Computed values

RPBE ΔSCF on r²SCAN+rVV10 geometries gives a surface Ru atom (bonded to 9 Ru, and to C of the adsorbate; level with the adsorbate-free surface's top heavy atom; one of 3 alike) beside the adsorbed product of the step OMe* → O* + CH3* (earlier: OMe is adsorbed alone) on bare Ru(0001) (coverage 0.99 per nm²) (remark: the product may have lower forms) a Ru 3d5/2 core-level binding energy relative to E$_F$ (calibrated against one experimental peak) of 279.81 eV and a Ru 3d5/2 relative binding energy (substrate line set to zero) of -0.18 eV.

HSE06 gives an O vacancy with added N near the interface of amorphous HfO2 on amorphous In3GaZn2O8 (0.5 Å into the amorphous In3GaZn2O8 from interface 1) (remark: one site in one model; a metastable level; the glass itself may hold the carrier; this method missed its lab check) a (+1/0) charge transition level above the VBM of amorphous In$_3$GaZn$_2$O$_8$ of 1.28 eV.

r²SCAN-D4//ωB97X-D3(BJ) gives the gas-phase dissociative ionization e⁻ + Y(OMe)2 → Y(OMe) + OCH3⁺ (rearranged) + 2 e⁻ (remark: not checked against measurements) a thermodynamic threshold energy at 0 K of 12.06 eV.

PBE0-D3(BJ)//ωB97X-D3(BJ) gives gaseous Hf(OEt)2 (name: diethoxohafnium) (remark: not checked against measurements) an ionization energy without geometry relaxation of 6.28 eV, an adiabatic ionization potential of 5.91 eV, an adiabatic electron affinity EA_ad of 0.22 eV and a VDE (anion) of 0.51 eV.

r²SCAN ΔSCF on r²SCAN+rVV10 geometries predicts that a C atom (in C3H10N, which has no bond to the surface; bonded to 3 H and N) of reacted HNEtMe (turned into C3H10N (with H from the slab, with no bond to the surface)) on amorphous SiO$_2$ bearing 4.1 OH groups per square nanometer (surface coverage 0.69 nm⁻²) (remark: not checked against measurements; one small patch, and a learned potential made the glass; the surface is metastable, as it has a lower form; other products may be lower) has a core-level C 1s binding-energy shift (relative to C bonded to 3 H and N in gaseous HNEtMe) of 1.08 eV, an initial-state part of the C 1s shift (relative to C bonded to 3 H and N in gaseous HNEtMe) of 1.69 eV and a final-state (screening) part of the C 1s shift (relative to C bonded to 3 H and N in gaseous HNEtMe) of -0.61 eV.

optB86b-vdW on r²SCAN geometries gives $\mathrm{Cu_{i}}$ migration in Ta$_4$N$_3$ [I4/mmm, tetragonal] (atomically ordered alloy) (remark: not checked against measurements; a lower path may be missing) a migration barrier within the (001) plane of 4.26 eV, an upper bound on the migration barrier for three-dimensional diffusion of 4.61 eV and a transition-state solution energy of Cu, highest saddle, vs. elemental bulk Cu of 7.44 eV.

scalar-relativistic CCSD(T) gives a neutral Cr atom interacting with a neutral Pd atom in vacuum (lowest-lying state found, central collision (b = 0), energy in the centre-of-mass frame) (remark: not checked against measurements; less sure, as one determinant describes the pair poorly) a distance of closest approach r$_0$ at E = 1 eV of 1.786 Å, a distance of closest approach r$_0$ at E = 3 eV of 1.681 Å and a distance of closest approach r$_0$ at E = 10 eV of 1.501 Å.

ωB97M-V//PBE0-D3(BJ) gives the gas-phase reaction AsH2(OEt) → AsH2(OH) + C2H4 (remark: not checked against measurements) a heat of reaction at 298 K (ΔH, negative if exothermic) of 67.7 kJ/mol, a ΔG$_{rxn}$ at 298 K and 1 bar of 21 kJ/mol, a ΔG$_{rxn}$ at 500 K and 1 bar of -11 kJ/mol and a ΔG$_{rxn}$ at 700 K and 1 bar of -43 kJ/mol.

LAK on r²SCAN geometries predicts that a Ga atom (bonded to 5 O; 4.00 Å from the defect) at an O vacancy holding two H (charge +2; as one H on metal and a hydroxyl; the missing O was bonded to 1 In and 3 Zn; nearest metals Zn at 1.8 Å, In at 2.0 Å, Zn at 2.4 Å, Zn at 2.4 Å and In at 3.6 Å) in amorphous phase of In-Ga-Zn-O with 5:1:6 cation stoichiometry (remark: such values missed their lab check; a learned potential made the glass; includes a lasting rearrangement of the glass) has a ⁷¹Ga C_Q of -17.2 MHz.

LAK on r²SCAN geometries predicts that an H atom (neighbours Ga at 1.62 Å (which has 3 O), In at 2.08 Å (5 O); nearest O at 2.61 and 2.65 Å) at an O vacancy holding one H (charge -1; as H on metal; the missing O was bonded to 2 In, 1 Ga and 1 Zn; nearest metals In at 1.5 Å, In at 1.8 Å, In at 2.6 Å, In at 2.8 Å and Ga at 3.4 Å) in amorphous phase of In-Ga-Zn-O with 2:3:1 cation stoichiometry (remark: such values missed their lab check, which had only other elements; a learned potential made the glass; metals trap two of the electrons, and in HSE06 such forms are almost never as stable as charge +1) has a NQCC C_Q for ²H of 0.081 MHz and an asymmetry η$_Q$ of the quadrupole coupling tensor of 0.10.

r²SCAN+rVV10 gives Gd-substituted wurtzite GaN (33.3% cation-site substitution) ((0001)-oriented film at -3% biaxial strain, single Ga$_{32}$Gd$_{16}$N$_{48}$ special quasirandom structure) a density of 7.196 g/cm^3, an effective frequency of polar phonons polarized perpendicular to c of 468 cm⁻¹ and an effective polar phonon frequency along c of 441 cm⁻¹.

r²SCAN-D4//ωB97X-D3(BJ) gives gaseous SnCl2(NH2)2 (name: diamidodichlorotin) (remark: not checked against measurements) an ionization energy without geometry relaxation of 9.67 eV, an adiabatic ionization potential of 9.10 eV, a vertical electron affinity EA_v of 0.24 eV, an adiabatic electron affinity EA_ad of 1.73 eV and a VDE (anion) of 2.87 eV.

scalar-relativistic r²SCAN predicts that a neutral Se atom interacting with a neutral Cs atom in vacuum (lowest electronic state found, unrestricted calculation) has a N$_α$ − N$_β$ at R = 2.2 Å of 1, a N$_α$ − N$_β$ at R = 2.4 Å of 1 and a N$_α$ − N$_β$ at R = 2.6 Å of 1.

PBEsol + Boltzmann transport with a constant mean free path gives Ta4N5 [I4/m] (r2SCAN structure) (remark: the same calculation in r2SCAN missed its lab check; so anisotropic that a polycrystal's value can lie far from the mean) an ordinary Hall effect (OHE) coefficient in a weak a-axis magnetic field at 295 K (negative for electrons) of -2.26 ×10⁻¹⁰ m³/C, an ordinary part of the weak-field Hall coefficient at 295 K for H//c (R$_H$ < 0 if electron-like) of -11.8 ×10⁻¹⁰ m³/C and a 295 K ordinary Hall coeff. (low field, avg. over directions, − for electrons, + for holes) of -5.44 ×10⁻¹⁰ m³/C.

r²SCAN+rVV10 predicts that polar orthorhombic ZrO$_2$ (S.G. 29, Pca21), 1.56% O site vacancies, uncompensated (shift-across path via Pbcm (O crosses the cation planes), homogeneous reversal, Zr$_{32}$O$_{63}$ cell, zero stress) has a volume per cation at the transition state of 32.85 Å^3 and a calculated band gap (at the transition state) of 1.9 eV.

ωB97M-V//ωB97X-D3(BJ) gives the gas-phase dissociative ionization e⁻ + guan → CH3CHNC(N(CH3)2)NCH(CH3)2⁺ + CH3 + 2 e⁻ (parent molecule: the neutral radical of the N,N'-diisopropyl-2-dimethylamidoguanidinato ligand) (remark: not checked against measurements) a thermodynamic threshold energy at 0 K of 8.22 eV.

r²SCAN+rVV10 predicts that ZrO$_2$:(Lu,Ta) in the polar Pca2₁ phase, on 12.5% and 12.5% of cation sites respectively (at zero stress, single quasirandom Zr$_{24}$Lu$_4$Ta$_4$O$_{64}$ supercell without domain walls, tensor axes: 1 long axis, 3 along P (P = 0 in fluorite)) (remark: not checked against measurements) has an e33 of -1.67 C m⁻², an e31 of -1.91 C m⁻², an e32 of -1.81 C m⁻², an e15 of -0.29 C m⁻² and an e24 of 0.74 C m⁻².

PBEsol predicts that 1L-NbOBr$_2$ in the NbOI$_2$-type phase (biaxially strained by +1%, initialized in a polar state and then relaxed) (remark: not checked against measurements) has a lattice constant along the metal-oxygen chain axis of 3.902 Å, a lattice constant along the halogen-bridged axis of 7.035 Å, a thickness between the outermost atomic planes of 4.15 Å, a metal dimerization (long minus short metal-metal distance across the halogen bridges) of 0.993 Å, an in-plane P_2D of 156 pC/m and a Z$_{eff}$ per metal atom over its polar displacement of 9.8 e.

r²SCAN on r²SCAN+rVV10 geometries predicts that a C atom (in C9H17N2Zr; bonded to H, 2 C and Zr; one of 5 alike) of reacted ZrCp(NMe2)3 (split into C9H17N2Zr (on Ir) and C2H6N (on Ir)) on Ir(111) (clean surface) (surface coverage 0.98 nm⁻²) (remark: other products may be lower; a charge-transfer final state, so the main line may lie higher) has a Bader charge of C with the core hole (hole charge included) of -1.31 e and a screening electrons gained by the adsorbate with the core hole (Bader count, which overstates charge transfer) of 0.81.

RPBE//r²SCAN+rVV10 gives the reaction 1/2 F2(g) → F(surface) on initially bare Cu(111), after adsorbing 6.1 F per nm² (0.66 nm² cell) (remark: r2SCAN+rVV10 missed its lab check) an avg. reaction energy, zero to current coverage of -2.44 eV and an average reaction energy from 4.6 per nm² to this coverage of -2.45 eV.

r2SCAN predicts that a Ga atom (bonded to 4 O; 2.76 Å from the defect) at an O vacancy (charge 0; the missing O was bonded to 2 Ga and 1 Zn; nearest metals Ga at 1.4 Å, Ga at 1.5 Å, Zn at 2.1 Å, Ga at 2.8 Å and Ga at 3.7 Å) in amorphous phase of In-Ga-Zn-O with 2:1:1 cation stoichiometry (remark: not checked against measurements; a learned potential made the glass; with the core hole its sign may differ) has an initial-state Ga 1s core-level binding energy shift relative to the Ga average in the defect-free film of 0.17 eV and an initial-state ΔBE(Ga 1s) vs. the same atom without the defect of 0.14 eV.

HSE06 gives V_N–Si_B pair in isolated 1L h-BN (remark: the conduction band edge is a weakly bound state; such values missed their lab check) a double donor level (+1/+2) below E$_c$ of 6.79 eV, a donor ionization energy (0/+1) of 4.63 eV and an acceptor level (-1/0) below E$_c$ of 0.80 eV.

r2SCAN predicts that an O atom (bonded to 3 Ga; 3.45 Å from the defect) at interstitial H (charge -1; as a hydroxyl; nearest metals Ga at 2.4 Å, Zn at 2.4 Å, Ga at 2.7 Å, Ga at 2.9 Å and Ga at 2.9 Å) in amorphous Ga-Zn mixed oxide with a molar Ga-to-Zn ratio of 2:1 (remark: not checked against measurements; a learned potential made the glass; metals trap two of the electrons, and in HSE06 such forms are almost never as stable as charge +1; includes a lasting rearrangement of the glass; without the cell's charged background, about 0.2 eV higher per unit of positive charge; with the core hole its sign may differ) has an initial-state O 1s core-level binding energy shift relative to the O average in the defect-free film of 0.20 eV and an initial-state ΔBE(O 1s) vs. the same atom without the defect of 0.19 eV.

r²SCAN+rVV10//rev-vdW-DF2 gives CH$_3$C(CH$_3$)N* → CH$_3$C(CH$_2$)N* + H* on the Si-terminated NiSi$_2$(111) surface (remark: the same calculation in rev-vdW-DF2 missed its lab check) a forward activation barrier from the adsorbed reactant of 1.20 eV.

RPBE ΔSCF on r²SCAN+rVV10 geometries gives a C atom (bonded to 2 H and N) of gaseous N-methylmethanimine (MeNCH2) (isolated molecule) an E$_B$(C 1s) (E$_{vac}$ = 0, calibrated to one experimental line) of 291.76 eV and a ΔE$_B$(C 1s) relative to C bound to 4 H in CH$_4$(g) of 0.92 eV.

HSE06 ΔSCF on r²SCAN+rVV10 geometries gives an O atom (bonded to Mo, and to Zn of the surface) of intact adsorbed MoO2Cl2 on hydroxylated (0001) slab of wurtzite ZnO (bridging OH: 5.6 nm⁻²) (surface coverage 0.92 nm⁻²) (remark: not checked against measurements; the slab has an unscreened polarization field; partly dissociated, with a bond stretched by over 18%; a bond of the surface opens) an O 1s binding energy minus that of O bonded to Mo in gaseous MoO$_2$Cl$_2$ of -4.56 eV.

HSE06 predicts that the oxygen–fluorine complex ($\mathrm{O_{C}}$–$\mathrm{F_{i}}$) in 4H-SiC [P6$_3$mc, hexagonal] (4H polytype, charge 0, spin 1/2, on the quasi-cubic site of C, about Cs symmetry, nucleus: Si with 3 C at 1.84 to 1.85 Å and 1 F at 1.98 Å, with the most spin) has a net spin within the atom's Voronoi cell of 0.312 electrons, a PAW-sphere s spin population of the atom of 0.011 electrons, a PAW-sphere p spin population of the atom of 0.132 electrons and an atomic d spin population ρ$_d$ (PAW sphere) of 0.011 electrons.

ωB97M-V/SMD//B3LYP-D4 gives the oxidation of the In–Sb bond in the InSb cluster model InCl$_2$(H$_2$O)-SbH$_2$ by H$_2$O$_2$ in aqueous solution (explicit solvation by 3 extra waters, 1 molar etchant, oxidation in more than one elementary step) (remark: this method missed its lab check; probably too high, as this functional overestimates saddles with a long O-O bond; includes the metal's uptake of water; the metal may hold too few waters) an electronic energy of the first transition state relative to the separated reactants (Sb-O forms, O-O breaks and 3 H transfers) of 70.1 kJ/mol.

r2SCAN gives slip by 1/2[1-10] on (111) in BeSe [F-43m] (in the glide set) (remark: not checked against measurements) a γ$_{usf}$ with in-plane atomic positions held fixed and relaxation along the plane normal of 3325 mJ/m², a position of the unstable stacking fault as a fraction of the slip vector (normal relaxation only) of 0.5 and a τ$_{max}$ (relaxed only along the normal) of 31.65 GPa.

harmonic transition-state theory on r²SCAN+rVV10//rev-vdW-DF2 gives the decomposition of surface-bound HCN to surface-bound CH and nitrogen adatom on W(110) (remark: the same calculation in rev-vdW-DF2 missed its lab check on barriers) a log10(k$_f$/s⁻¹) at 200 °C of 2.6, a log10(k$_f$/s⁻¹) at 300 °C of 4.5, a log10(k$_f$/s⁻¹) at 400 °C of 5.8, a 300 °C reverse rate constant per site at unit coverages, log10(k/s⁻¹) of -4.4 and a log10 of the reactive sticking coefficient at 300 °C of 0.0.

PBE0-D3(BJ) gives gaseous Si(NCO)4 a molecular dipole of 0.01 D, an energy of the highest-lying occupied molecular orbital of -9.16 eV, a calculated HOMO/LUMO gap, ΔE$_H$-L of 8.43 eV, an E$_{ZPE}$ of 151.1 kJ/mol, a standard molar entropy at 298 K of 488 J/(mol K) and a harmonic frequency of the mode with the highest IR intensity of 2404 cm⁻¹.

PBE0-D3(BJ)/SMD//B3LYP-D4 predicts that the wet-etch step in which HF and H$_3$O⁺ in water jointly break the Sn-O bond of the SnO$_2$ cluster model Sn(OH)$_2$F-OSn(OH)$_3$ (microsolvated by 3 additional waters, etchant at 1 mol L⁻¹ with its components already associated, alternative to the lowest-energy path found, new group first adds to the metal) (remark: this method missed its lab check; the vibrations don't confirm a saddle; the metal has fewer neighbors than in many solids, so may react far more easily than its film; the metal may hold too few waters; ωB97M-V's barriers on metals are below measured ones; forms with a further bridge, which can be much lower, were left out) has a ΔG‡ at 25 °C (maximum rise in G from the reactants or any prior minimum) of 63.8 kJ/mol.